Simulation summary

crystal & case & theory & remark & result \\
\hline
amorphous W$_{67}$Si$_{33}$ & - & DFT-r2SCAN & a learned potential made the glass & constant-volume specific heat (harmonic approximation, 500 K) 0.181 J g⁻¹ K⁻¹; constant-volume specific heat (harmonic approximation, 600 K) 0.183 J g⁻¹ K⁻¹ \\
amorphous Ge$_{11}$As$_{11}$Se$_{78}$ & - & r2SCAN+rVV10 & a learned potential made the glass; this method failed its lab check; its conductivities tend to be low & Allen-Feldman thermal conductivity at 600 K 0.132 W m⁻¹ K⁻¹ \\
amorphous Al62Si38 oxynitride with 50% N & - & r2SCAN+rVV10 & a learned potential made the glass & clamped-ion relative permittivity 3.46; static dielectric constant κ 9.17 \\
amorphous Sc$_{40}$O$_{60}$ (at.%) & H atom occupying an O site, site average & DFT-r2SCAN & the same calculation in HSE06 failed its lab check; a learned potential made the glass & trap level E$_{t}$ − E$_{v}$ (0/+) 3.94 eV; trap level E$_{t}$ − E$_{v}$ (-/0) 4.01 eV; trap level E$_{t}$ − E$_{v}$ (-/+) 3.98 eV \\
amorphous Sr$_{20}$Ti$_{20}$O$_{60}$ (at.%) & F atom occupying an O site & DFT-HSE06 & this method failed its lab check; a learned potential made the glass & σ of ε(+1/0) − E$_{VBM}$ over sites 0.18 eV \\
amorphous Sn40In36Si24 oxide & - & r2SCAN+rVV10 & a learned potential made the glass & k$_{min}$(300 K) in the Cahill-Pohl model 0.92 W m⁻¹ K⁻¹; high-T Cahill-Watson-Pohl minimum thermal conductivity 1.0 W m⁻¹ K⁻¹; P-wave velocity V$_{P}$ 4.97 km/s; shear wave velocity 2.57 km/s \\
amorphous Si$_{74}$C$_{26}$ (at.%, 2.487 g/cm3) & - & r2SCAN+rVV10 & a learned potential made the glass & isotropic pressure -3.7 GPa \\
amorphous Si82Al18 oxide & - & DFT-r2SCAN & a learned potential made the glass & computed bandgap with tail states 5.203 eV \\
amorphous TiO2 & Cr on Ti's site, mean over sites & DFT-HSE06 & this method failed its lab check; a learned potential made the glass & trap level E$_{t}$ − E$_{v}$ (0/2+) 1.52 eV; trap depth E$_{c}$ − E$_{t}$ (0/2+) 2.72 eV; trap level E$_{t}$ − E$_{v}$ (-/+) 1.85 eV; trap depth E$_{c}$ − E$_{t}$ (-/+) 2.39 eV; trap level E$_{t}$ − E$_{v}$ (-/2+) 1.68 eV; trap depth E$_{c}$ − E$_{t}$ (-/2+) 2.56 eV \\
amorphous Ge$_{12}$Sb$_{7}$Te$_{81}$ & - & r2SCAN+D3 & a learned potential made the glass & computed band gap (tail states excluded) 0.900 eV \\
amorphous (SiO$_{2}$)$_{0.758}$(K$_{2}$O)$_{0.174}$(B$_{2}$O$_{3}$)$_{0.068}$ & - & DFT-r2SCAN & a learned potential made the glass & dielectric constant κ (static) 5.423 \\
amorphous Fe68W12Hf11P9 & - & DFT-r2SCAN & a learned potential made the glass & mass density 10.3 g/cc \\
amorphous (SiO$_{2}$)$_{0.465}$(HfO$_{2}$)$_{0.372}$(Ta$_{2}$O$_{5}$)$_{0.163}$ & - & DFT-r2SCAN & a learned potential made the glass & dielectric constant κ (static) 11.500 \\
amorphous Ge$_{5}$As$_{51}$Se$_{44}$ & - & r2SCAN+D3 & a learned potential made the glass & ΔE$_{f}$ 0.000 eV/atom \\
amorphous Hf$_{0.5}$Al$_{0.25}$La$_{0.25}$O$_{1.476}$N$_{0.182}$ & - & r2SCAN+rVV10 & a learned potential made the glass; this method failed its lab check; its conductivities tend to be low & Allen-Feldman thermal conductivity at 100 K 0.386 W m⁻¹ K⁻¹; Allen-Feldman thermal conductivity at 150 K 0.529 W m⁻¹ K⁻¹; Allen-Feldman thermal conductivity at 200 K 0.638 W m⁻¹ K⁻¹; Allen-Feldman thermal conductivity at 250 K 0.717 W m⁻¹ K⁻¹; Allen-Feldman thermal conductivity at 400 K 0.845 W m⁻¹ K⁻¹; Allen-Feldman thermal conductivity at 500 K 0.885 W m⁻¹ K⁻¹ \\
amorphous Ta80Sr20 oxide & - & r2SCAN with HSE06's shift & a learned potential made the glass & computed Tauc band gap 4.684 eV; n at 633 nm 1.992 \\
amorphous (SnO$_{2}$)$_{0.574}$(SiO$_{2}$)$_{0.205}$(MgO)$_{0.195}$(Ga$_{2}$O$_{3}$)$_{0.026}$ & - & r2SCAN+rVV10 & a learned potential made the glass & constant-volume specific heat (harmonic approximation, 500 K) 0.554 J g⁻¹ K⁻¹; constant-volume specific heat (harmonic approximation, 600 K) 0.576 J g⁻¹ K⁻¹ \\
amorphous Zr$_{18.18}$Al$_{18.18}$O$_{63.64}$ (at.%) & Pt atom occupying an Al site, site average & DFT-HSE06 & this method missed its lab check; a learned potential made the glass & vertical charge transition level above the VBM, charge -1 to 0 0.72 eV; E$_{C}$ − E$_{t}$, vertical transition -1 → 0 4.55 eV; vertical charge transition level above the VBM, charge -2 to -1 2.02 eV; E$_{C}$ − E$_{t}$, vertical transition -2 → -1 3.25 eV; vertical charge transition level above the VBM, charge -2 to -3 5.16 eV; E$_{C}$ − E$_{t}$, vertical transition -2 → -3 0.11 eV \\
glassy O$_{0.5714}$In$_{0.1429}$Ga$_{0.1429}$Zn$_{0.1429}$ & Va$_{O}$ center & DFT-HSE06 & this method missed its lab check; a learned potential made the glass & standard deviation of the site distribution of vertical levels for the 0 to +1 transition, referenced to the valence band top 0.43 eV \\
amorphous Si$_{40}$Te$_{8}$Se$_{52}$ & - & r2SCAN+rVV10 & a learned potential made the glass & constant-volume specific heat (harmonic approximation, 100 K) 0.218 J g⁻¹ K⁻¹; constant-volume specific heat (harmonic approximation, 150 K) 0.275 J g⁻¹ K⁻¹; constant-volume specific heat (harmonic approximation, 200 K) 0.312 J g⁻¹ K⁻¹; constant-volume specific heat (harmonic approximation, 250 K) 0.337 J g⁻¹ K⁻¹; constant-volume specific heat (harmonic approximation, 300 K) 0.353 J g⁻¹ K⁻¹; constant-volume specific heat (harmonic approximation, 400 K) 0.371 J g⁻¹ K⁻¹ \\
amorphous Hf$_{33.33}$O$_{66.67}$ (at.%) & Hf vacancy, site average & DFT-HSE06 & this method missed its lab check; a learned potential made the glass; only 1 of 6 sites gave a value & vertical charge transition level above the VBM, charge -2 to -3 6.12 eV; E$_{C}$ − E$_{t}$, vertical transition -2 → -3 -0.49 eV \\
amorphous La66Zr34 oxide & - & r2SCAN+rVV10 & a learned potential made the glass & k$_{min}$(300 K) in the Cahill-Pohl model 0.80 W m⁻¹ K⁻¹; high-T Cahill-Watson-Pohl minimum thermal conductivity 0.87 W m⁻¹ K⁻¹; P-wave velocity V$_{P}$ 4.85 km/s; shear wave velocity 2.46 km/s \\
amorphous (Ta$_{2}$O$_{5}$)$_{0.282}$(SiO$_{2}$)$_{0.397}$(HfO$_{2}$)$_{0.321}$ & - & r2SCAN+rVV10 & a learned potential made the glass; this method failed its lab check; its conductivities tend to be low & k$_{AF}$ (T = 300 K) 0.620 W m⁻¹ K⁻¹; 300 K thermal diffusivity 0.298 mm²/s \\
amorphous (SiO$_{2}$)$_{0.68}$(ZnO)$_{0.32}$ & - & r2SCAN+rVV10 & a learned potential made the glass & clamped-ion relative permittivity 2.49; static dielectric constant κ 5.55 \\
amorphous (In$_{2}$O$_{3}$)$_{0.368}$(Ga$_{2}$O$_{3}$)$_{0.342}$(ZnO)$_{0.291}$ & - & r2SCAN+rVV10 & a learned potential made the glass; this method failed its lab check; its conductivities tend to be low & Allen-Feldman thermal conductivity at 600 K 0.859 W m⁻¹ K⁻¹ \\
amorphous Si$_{0.61}$La$_{0.39}$O$_{1.381}$N$_{0.283}$ & - & r2SCAN+rVV10 & a learned potential made the glass & clamped-ion relative permittivity 3.38; static dielectric constant κ 12.6 \\
amorphous Al94Mg6 oxynitride with 50% N & - & r2SCAN+rVV10 & a learned potential made the glass & constant-volume specific heat (harmonic approximation, 100 K) 0.201 J g⁻¹ K⁻¹; constant-volume specific heat (harmonic approximation, 150 K) 0.375 J g⁻¹ K⁻¹; constant-volume specific heat (harmonic approximation, 200 K) 0.534 J g⁻¹ K⁻¹; constant-volume specific heat (harmonic approximation, 250 K) 0.667 J g⁻¹ K⁻¹; constant-volume specific heat (harmonic approximation, 300 K) 0.774 J g⁻¹ K⁻¹; constant-volume specific heat (harmonic approximation, 400 K) 0.921 J g⁻¹ K⁻¹ \\
amorphous Ge$_{30}$As$_{30}$Te$_{28}$Se$_{12}$ & - & r2SCAN+rVV10 & a learned potential made the glass; this method failed its lab check; its conductivities tend to be low & k$_{AF}$ (T = 300 K) 0.149 W m⁻¹ K⁻¹; 300 K thermal diffusivity 0.111 mm²/s \\
amorphous (SiO$_{2}$)$_{0.761}$(P$_{2}$O$_{5}$)$_{0.087}$(CaO)$_{0.152}$ & - & r2SCAN+rVV10 & a learned potential made the glass; the cells have voids & clamped-ion relative permittivity 2.31; static dielectric constant κ 5.13 \\
glassy Ti$_{0.39}$Al$_{0.37}$Hf$_{0.24}$O$_{1.815}$ & - & r2SCAN+rVV10 & a learned potential made the glass; this method failed its lab check; its conductivities tend to be low & Allen-Feldman thermal conductivity at 100 K 0.412 W m⁻¹ K⁻¹; Allen-Feldman thermal conductivity at 150 K 0.627 W m⁻¹ K⁻¹; Allen-Feldman thermal conductivity at 200 K 0.794 W m⁻¹ K⁻¹; Allen-Feldman thermal conductivity at 250 K 0.917 W m⁻¹ K⁻¹; Allen-Feldman thermal conductivity at 400 K 1.13 W m⁻¹ K⁻¹; Allen-Feldman thermal conductivity at 500 K 1.19 W m⁻¹ K⁻¹ \\
amorphous (TiO$_{2}$)$_{0.62}$(HfO$_{2}$)$_{0.38}$ & - & r2SCAN+rVV10 & a learned potential made the glass & mass density 6.085 g/cc; Young's modulus (Y) 131.847 GPa; average cation coordination number 5.887; bond length averaged over all bonds 2.006 Å; energy of formation -3.459 eV/atom \\
amorphous (B$_{2}$O$_{3}$)$_{0.292}$(SiO$_{2}$)$_{0.54}$(Al$_{2}$O$_{3}$)$_{0.168}$ & - & r2SCAN with HSE06's shift & a learned potential made the glass & computed Tauc band gap 7.351 eV; n at 633 nm 1.495 \\